{"compound": "monoclinic zirconia", "space_group": "No. 14", "system": "Si_Zr–Ga_Zr center, charge 0, spin 1/2, about C1 symmetry, nucleus: Zr with 7 O at 2.04 to 2.36 Å, 2.16 Å from the atom with the most spin", "method": "PBEsol on HSE06 geometries", "remark": "a lower, rearranged state exists; the isotropic part is numerically unsure by about 3 MHz; the isotropic part lacks core polarization", "⁹¹Zr Fermi contact term A_iso [MHz]": 7.32}